| Compound | Symmetry | System | Functional | Hydrolysis reaction energy ΔE for HF generation [eV per H₂O] |
|---|---|---|---|---|
| trigonal sodium hexafluorostannate | P-31m, no. 162 | anion: F | r2SCAN | 0.52 |